DFT results

HISS gives Zn on Hf's site near the interface of amorphous HfO2 on amorphous In3GaZn2O8 (2.5 Å into the amorphous HfO2 from interface 2, at a site bonded to 7 O) (remark: one site in one model; a metastable level in HSE06; the same calculation in HSE06 missed its lab check) a (-1/-2) charge transition level above the a-In3GaZn2O8 VBM of 1.40 eV.